Simulation summary

* sapphire (Al₂O₃), Ruᵢ defect, charge -1, spin 1/2, about C1 symmetry, nucleus: Al with 4 O at 1.78 to 2.00 Å and 1 Ru at 2.28 Å, 2.28 Å from the atom with the most spin: PBEsol on HSE06 geometries (remark: this charge is never the stable one; the isotropic part lacks core polarization) ²⁷Al isotropic hyperfine coupling constant -9.56 MHz, b(²⁷Al) = (A_∥ − A_iso)/2 1.04 MHz
* wurtzite AlN, Ti_Al-Y_Al associate, charge -1, spin 1, about Cs symmetry, nucleus: Al with 4 N at 1.84 to 1.90 Å, 3.15 Å from the atom with the most spin, mean of 2 alike: r²SCAN on HSE06 geometries (remark: the isotropic part lacks core polarization) ²⁷Al isotropic hyperfine coupling constant 6.83 MHz, b(²⁷Al) = (A_∥ − A_iso)/2 0.60 MHz